{"formula": "TiN", "sg": "Fm-3m", "case": "S migration by the interstitial mechanism, at rest S takes a site of N and pushes that atom out, under 1 bar each of H2S and H2, as if the solution stayed dilute and no compound formed", "xc": "RPBE + harmonic transition-state theory on rescaled r2SCAN geometries and vibrations", "remark": "not checked against measurements; the small cell strains the interstitial, raising its energy; the small cell strains the saddle, raising its energy", "log10 P (permeability in atoms/m/s, T = 100 °C)": -114.3, "log10 P (permeability in atoms/m/s, T = 400 °C)": -54.4, "log10 P (permeability in atoms/m/s, T = 800 °C)": -26.5}
{"formula": "Pd", "sg": "No. 225", "case": "migration of the N interstitial, in 1 bar NH3 + 1 bar H2, dilute limit assumed, compound phases excluded", "xc": "r2SCAN+rVV10 + harmonic transition-state theory on rescaled r2SCAN geometries and vibrations", "remark": "the same calculation in r2SCAN missed its lab check on diffusivities; run without spin, though r2SCAN would give the crystal moments", "log10 P (permeability in atoms/m/s, T = 100 °C)": -14.6, "log10 P (permeability in atoms/m/s, T = 400 °C)": 2.6, "log10 P (permeability in atoms/m/s, T = 800 °C)": 10.8}
{"formula": "Pt", "sg": "No. 225", "case": "migration of the F interstitial, p(F2) = 1 bar, dilute-solution approximation, compound formation neglected", "xc": "r2SCAN+rVV10 + harmonic transition-state theory on rescaled r2SCAN geometries and vibrations", "remark": "not checked against measurements; run without spin, though r2SCAN would give the crystal moments", "log10 P (permeability in atoms/m/s, T = 100 °C)": -23.0, "log10 P (permeability in atoms/m/s, T = 400 °C)": -4.5, "log10 P (permeability in atoms/m/s, T = 800 °C)": 4.2}
{"formula": "AlRu", "sg": "No. 221", "case": "migration of the N interstitial, in 1 bar NH3 + 1 bar H2, dilute limit assumed, compound phases excluded", "xc": "r2SCAN + harmonic transition-state theory", "remark": "not checked against measurements", "log10 P (permeability in atoms/m/s, T = 100 °C)": -18.6, "log10 P (permeability in atoms/m/s, T = 400 °C)": 0.3, "log10 P (permeability in atoms/m/s, T = 800 °C)": 9.3}
{"formula": "Ir", "sg": "No. 225", "case": "migration of the O interstitial, p(O2) = 1 bar, dilute-solution approximation, compound formation neglected", "xc": "PBEsol + harmonic transition-state theory on rescaled r2SCAN geometries and vibrations", "remark": "the same calculation in r2SCAN missed its lab check on diffusivities", "log10 P (permeability in atoms/m/s, T = 100 °C)": -46.6, "log10 P (permeability in atoms/m/s, T = 400 °C)": -17.8, "log10 P (permeability in atoms/m/s, T = 800 °C)": -4.5}
{"formula": "Al", "sg": "No. 225", "case": "migration of the H interstitial, tunneling neglected, 1 bar H2, assuming a dilute solution and no compound formation", "xc": "r2SCAN+rVV10 + harmonic transition-state theory on rescaled r2SCAN geometries and vibrations", "remark": "the same calculation in r2SCAN missed its lab check on activation energies", "log10 P (permeability in atoms/m/s, T = 100 °C)": 5.8, "log10 P (permeability in atoms/m/s, T = 400 °C)": 11.9, "log10 P (permeability in atoms/m/s, T = 800 °C)": 14.8}
{"formula": "Al2Cu", "sg": "No. 140", "case": "migration of the S interstitial, along [001], the fastest diffusion direction, p(H2S) = p(H2) = 1 bar, assuming a dilute solution and no compound formation", "xc": "r2SCAN+rVV10 + harmonic transition-state theory on rescaled r2SCAN geometries and vibrations", "remark": "not checked against measurements", "log10 P (permeability in atoms/m/s, T = 100 °C)": -3.2, "log10 P (permeability in atoms/m/s, T = 400 °C)": 7.1, "log10 P (permeability in atoms/m/s, T = 800 °C)": 12.0}
{"formula": "TiSi2", "sg": "No. 70", "case": "migration of the P interstitial, resting state: P_Si + kicked-out Si, ∥ [100] (fastest direction), cell setting a ≤ b ≤ c, 1 bar P2 atmosphere, hypothetical dilute solution without compound formation", "xc": "PBEsol + harmonic transition-state theory on rescaled r2SCAN geometries and vibrations", "remark": "not checked against measurements; a lower, broken-up form of the interstitial isn't counted; one saddle of the network is mostly a move of host atoms, with an assumed prefactor; an unconverged hop may be higher", "log10 P (permeability in atoms/m/s, T = 100 °C)": -0.5, "log10 P (permeability in atoms/m/s, T = 400 °C)": 7.3, "log10 P (permeability in atoms/m/s, T = 800 °C)": 10.8}
{"formula": "Mo", "sg": "No. 229", "case": "migration of the Br interstitial, p(Br2) = 1 bar, dilute-solution approximation, compound formation neglected", "xc": "RPBE + harmonic transition-state theory on rescaled r2SCAN geometries and vibrations", "remark": "not checked against measurements; the small cell strains the interstitial, raising its energy; the small cell strains the saddle, raising its energy; rough, as the barrier is comparable to kT", "log10 P (permeability in atoms/m/s, T = 100 °C)": -99.1, "log10 P (permeability in atoms/m/s, T = 400 °C)": -47.4, "log10 P (permeability in atoms/m/s, T = 800 °C)": -23.4}
{"formula": "W", "sg": "No. 229", "case": "migration of the F interstitial, in 1 bar HF + 1 bar H2, dilute limit assumed, compound phases excluded", "xc": "r2SCAN+rVV10 + harmonic transition-state theory on rescaled r2SCAN geometries and vibrations", "remark": "not checked against measurements", "log10 P (permeability in atoms/m/s, T = 100 °C)": -63.1, "log10 P (permeability in atoms/m/s, T = 400 °C)": -27.2, "log10 P (permeability in atoms/m/s, T = 800 °C)": -10.5}
{"formula": "OsAl", "sg": "Pm-3m", "case": "N migration by the interstitial mechanism, under 1 bar of N2, as if the solution stayed dilute and no compound formed", "xc": "r2SCAN+rVV10 + harmonic transition-state theory on rescaled r2SCAN geometries and vibrations", "remark": "not checked against measurements", "log10 P (permeability in atoms/m/s, T = 100 °C)": -19.9, "log10 P (permeability in atoms/m/s, T = 400 °C)": -2.8, "log10 P (permeability in atoms/m/s, T = 800 °C)": 5.2}
{"formula": "AlNi", "sg": "No. 221", "case": "migration of the Br interstitial, p(Br2) = 1 bar, dilute-solution approximation, compound formation neglected", "xc": "r2SCAN+rVV10 + harmonic transition-state theory on rescaled r2SCAN geometries and vibrations", "remark": "not checked against measurements; the small cell strains the interstitial, raising its energy; the small cell strains the saddle, raising its energy", "log10 P (permeability in atoms/m/s, T = 100 °C)": -92.1, "log10 P (permeability in atoms/m/s, T = 400 °C)": -43.2, "log10 P (permeability in atoms/m/s, T = 800 °C)": -20.6}
{"formula": "AlCo", "sg": "No. 221", "case": "migration of the C interstitial, in 1 bar CH4 + 1 bar H2, dilute limit assumed, compound phases excluded", "xc": "PBEsol + harmonic transition-state theory on rescaled r2SCAN geometries and vibrations", "remark": "not checked against measurements; run without spin, though r2SCAN would give the crystal moments", "log10 P (permeability in atoms/m/s, T = 100 °C)": -40.4, "log10 P (permeability in atoms/m/s, T = 400 °C)": -10.0, "log10 P (permeability in atoms/m/s, T = 800 °C)": 4.3}
{"formula": "AlNi3", "sg": "No. 221", "case": "migration of the C interstitial, in 1 bar CH4 + 1 bar H2, dilute limit assumed, compound phases excluded", "xc": "RPBE + harmonic transition-state theory on rescaled r2SCAN geometries and vibrations", "remark": "not checked against measurements; run without spin, though r2SCAN would give the crystal moments; beyond the dilute limit, so only a formal value", "log10 P (permeability in atoms/m/s, T = 400 °C)": 3.0, "log10 P (permeability in atoms/m/s, T = 800 °C)": 12.6}
{"formula": "NiSi", "sg": "Pnma", "case": "S migration by the interstitial mechanism, at rest S takes a site of Ni and pushes that atom out, in the fastest direction, along [010], under 1 bar of S2, as if the solution stayed dilute and no compound formed", "xc": "PBEsol + harmonic transition-state theory on rescaled r2SCAN geometries and vibrations", "remark": "not checked against measurements; the small cell strains the saddle, raising its energy; the barrier within one plane is at rougher settings; one saddle of the network is mostly a move of host atoms, with an assumed prefactor; an unconverged hop may be higher; a lower path may have been missed", "log10 P (permeability in atoms/m/s, T = 100 °C)": -35.6, "log10 P (permeability in atoms/m/s, T = 400 °C)": -12.2, "log10 P (permeability in atoms/m/s, T = 800 °C)": -1.3}
{"formula": "Cu", "sg": "No. 225", "case": "migration of the N interstitial, in 1 bar NH3 + 1 bar H2, dilute limit assumed, compound phases excluded", "xc": "r2SCAN+rVV10 + harmonic transition-state theory on rescaled r2SCAN geometries and vibrations", "remark": "the same calculation in r2SCAN missed its lab check on diffusivities", "log10 P (permeability in atoms/m/s, T = 100 °C)": -25.5, "log10 P (permeability in atoms/m/s, T = 400 °C)": -3.1, "log10 P (permeability in atoms/m/s, T = 800 °C)": 7.5}